DFT results

* Cu5O5N [P-1]: r2SCAN+U+rVV10 density 5.78 g/cm³, energy above competing phases 52 meV/atom
* r-BS [R-3m, rhombohedral]: rev-vdW-DF2 density 2.61 g/cm³, energy above competing phases -59 meV/atom
* In6MoO12 (indium molybdenum oxide) [R-3, rhombohedral]: r2SCAN density 6.94 g/cm³, energy above competing phases 31 meV/atom, cohesive energy 4.71 eV/atom
* Ta2N3 [Ia-3]: r2SCAN density 11.55 g/cm³, energy above competing phases 122 meV/atom, cohesive energy 7.22 eV/atom, states at Fermi level 0.58 per eV per atom
* CsHf4Zr2N7 (cesium hafnium zirconium nitride) [R-3m, rhombohedral]: r2SCAN density 10.07 g/cm³, energy above competing phases 60 meV/atom, cohesive energy 6.79 eV/atom, states at Fermi level 0.21 per eV per atom
* Ba4Al6O12Te [I-43m, cubic]: r2SCAN+rVV10 density 3.89 g/cm³, energy above competing phases 0 meV/atom, cohesive energy 6.21 eV/atom
* HfPt5Ga [P4/mmm]: r2SCAN density 17.86 g/cm³, energy above competing phases -23 meV/atom, cohesive energy 6.30 eV/atom, states at Fermi level 0.29 per eV per atom
* TbPt2Sn intermetallic [P63/mmc, hexagonal]: r2SCAN density 13.72 g/cm³, energy above competing phases -26 meV/atom, states at Fermi level 0.45 per eV per atom